Calculated properties

Crystal	Symmetry	Method	Remark	ΔH_mix relative to Ge2SnF8 (C2/m) and Ge2SnCl8 (C2/m) [meV atom⁻¹]
Ge2SnClF7	Cm	hybrid DFT (HSE06)	doubtful: it includes the strain energy of another functional's geometry	11.27